Simulation summary

crystal & space group & case & functional & result \\
\hline
HfNb2Ge (hafnium niobium germanide) & - & (001)-cut slab, ≈8-Å-thick layer, indices in the ordered crystal's lattice basis & GGA-PBEsol & work function 4.26 eV \\
AgF2H & R-3m & neutral F vacancy, 32-atom cell & HSE06 hybrid DFT & calculated gap between filled and empty levels 0.625 eV; net spin moment of the cell 0.999 μB; largest spin moment on one atom 0.128 μB \\
monoclinic Ti3V2C5 (titanium vanadium carbide) & C2/m, No. 12 & (010) face, film 8.4 angstroms in thickness & r2SCAN+rVV10 & work function 4.23 eV \\
orthorhombic Al2 In1 Ir2 Ni1 Ti3 & Amm2, No. 38 & (010) face, film 6.2 angstroms in thickness & HSE06 hybrid DFT & density of states within about 0.2 eV of the Fermi level 0.746 states/eV per atom \\